Simulation summary

We ran RPBE on BiAgCs2Sb2 in #115 and found that its frequency of the lowest Γ-point optical mode (negative values denote imaginary frequencies) is 38.91 cm⁻¹.

When VLi3Te3S in #160 is calculated with DFT-PBEsol, the elastic modulus C13 is 9.37 GPa, the elastic modulus C33 is 18.17 GPa and the elastic modulus C44 is 7.64 GPa.

When ordered In0.5Ga0.5As0.5Sb0.5 in #25 (+2.4% axial strain along [100] at fixed cross-section) is calculated with DFT-PBE, the strain energy Es is 4.128 meV atom⁻¹ and the uniaxial stress (tension positive) is 1.863 GPa.

We ran DFT-PBEsol on L10 CuNi in P4/mmm (+3% uniaxial strain along [100]) and found that its cell volume per atom is 10.9 Å3/atom.

We ran DFT (LDA) on Pb3C2Ge in #156 and found that its lattice constant a is 3.675 angstrom, its c-axis lattice parameter is 22.09 angstrom, its calculated density is 9.233 g cm⁻³, its average nearest-neighbour interatomic distance is 2.400 angstrom, its minimum first-shell distance around Ge is 2.750 angstrom and its longest Ge–X distance (X = first-shell neighbor) is 3.340 angstrom.

When BiHfSrKO6 in #216 is calculated with DFT-PBE, the calculated density is 6.963 g cm⁻³, the average nearest-neighbour interatomic distance is 2.248 angstrom, the lattice constant a is 8.349 angstrom and the average distance from the Hf site to its 6 nearest neighbors is 2.067 angstrom.

When WRuCN in #187 is calculated with PET-OMat-S (machine-learned potential), the cell volume per atom is 10.3 Å3/atom.

We ran DFT-PBEsol on GaSbSeTe2 in #44 and found that its calculated density is 6.580 g cm⁻³, its average nearest-neighbour interatomic distance is 2.891 angstrom, its lattice constant a is 4.131 angstrom, its b lattice parameter is 5.991 angstrom, its c-axis lattice parameter is 21.44 angstrom and its average distance from the Ga site to its 6 nearest neighbors is 2.939 angstrom.

When CuPt-ordered GaP0.5As0.5 (+2.25% biaxial strain parallel to (0001), zero out-of-plane strain) is calculated with GLLB-SC, the theoretical min. direct gap is 1.014 eV. Experiment gives GaP0.5As0.5 (alloy, F-43m) a smallest direct gap of 2.04 eV (polycrystal, 1e+17 carriers per cm³, 300 K, electroreflectance).

We ran PET-OMat-S (machine-learned potential) on ordered PdGe0.5Si0.5 in #11 (+2.4% biaxial strain parallel to (001), zero out-of-plane strain) and found that its strain energy Es is 15.97 meV atom⁻¹ and its average in-plane stress (tensile positive) is 6.201 GPa.

When chalcopyrite BeGeAs2 is calculated with DFT (r2SCAN), the electron band mass is 0.32 m_e.

We ran DFT-PBE on Rb2AuGaCl6 in Fm-3m and found that its cell volume per atom is 27.2 Å3/atom.

We ran PBEsol0 on orthorhombic CaBr2 and found that its theoretical min. direct gap is 6.587 eV.

We ran DFT (LDA) on FeRh in #65 and found that its theoretical energy gap is 0.00 eV.

When AlW2Ti2C3 in #156 (+1% [0001] uniaxial strain) is calculated with DFT (r2SCAN), the lattice constant a is 3.041 angstrom, the c-axis lattice parameter is 23.95 angstrom, the calculated density is 9.112 g cm⁻³, the average nearest-neighbour interatomic distance is 2.215 angstrom, the minimum first-shell distance around C is 2.073 angstrom and the longest C–X distance (X = first-shell neighbor) is 2.224 angstrom.

When Sn2Pd3Ag3 in #187 is calculated with MACE-MPA-0 (machine-learned potential), the elastic modulus C44 is 22.27 GPa, the polycrystalline Poisson's ratio ν (Hill average) is 0.373, the polycrystalline P-wave velocity is 3.598 km s⁻¹, the transverse elastic wave velocity in the polycrystal is 1.621 km s⁻¹ and the elastic Debye temperature θD is 208.4 K.